Simulation summary

CuPt-ordered GaP0.5As0.5 in R3m by GFN1-xTB (tight binding) => G_H 33.60 GPa, Young's modulus (Voigt–Reuss–Hill average) 85.57 GPa, elastic tensor component C11 113.8 GPa, elastic tensor component C12 42.73 GPa, elastic tensor component C13 33.59 GPa, elastic tensor component C33 119.1 GPa
GeSb2Se2Te2, freestanding sheet by PBEsol (remark: without LO-TO splitting) => maximum zone-center phonon frequency (no LO-TO splitting) 199 cm⁻¹
alpha-quartz-type gallium(III) arsenate, -2.4% [11-20] uniaxial strain by PBEsol => mean ε_trans 0.649 %
aluminium nitride (AlN), [11-20] axis strained by +2.4%, remaining dimensions unchanged by PBEsol => ε_s 8.9; vs expt.: unstrained AlN (wurtzite, P63mc): static permittivity = 8.5 (approximate)
CdHgZnS3 in P3m1 by HSE06@PBE => calculated band gap 1.51 eV
Al2Ga2P3As in Pm by r2SCAN+D4 => hole effective mass m_h* harmonically averaged over directions 0.329 m_0
BaCdPF in P4/nmm by LDA => lowest zone-centre optic mode frequency (negative when imaginary) 63.44 cm⁻¹
intermetallic SrAg2ZrSn2 in R3m by MACE-MPA-0 (machine-learned potential) => bulk modulus K 64 GPa
Sb2PCl in P3m1, at p = 6 GPa by PBEsol => average volume per atom 22.2 Å³/atom
intermetallic Ag2NiSn in Fm-3m by LDA (remark: doubtful: it includes the strain energy of another functional's geometry) => formation energy per atom 0.27 eV/atom
zinc-blende ZnS in F-43m, -1% biaxial strain in the (111) plane by PBEsol => E_strain 2.141 meV atom⁻¹
TaMoN2 in P63/mmc by MACE-MPA-0 (machine-learned potential) => lowest zone-centre optic mode frequency (negative when imaginary) 81.07 cm⁻¹
ordered Sn0.5Si0.5O2 in Cmmm, fixed SnGeO4 cell by HSE06@PBE => calculated E_g (direct) 2.650 eV
hexagonal FeSe in P63/mmc, +0.75% biaxial strain in the (0001) plane by LDA => total magnetic moment per atom 1.12 μ_B/atom
CdZn3S3Se in P3m1 by PET-OMat-S (machine-learned potential) => G_H 26.82 GPa, Young's modulus (Voigt–Reuss–Hill average) 70.03 GPa, elastic tensor component C11 95.97 GPa, elastic tensor component C12 44.44 GPa, elastic tensor component C13 35.73 GPa, elastic tensor component C33 117.3 GPa
CdZnS2 in P-6m2 by LDA (remark: doubtful: it includes the strain energy of another functional's geometry) => formation energy per atom -0.44 eV/atom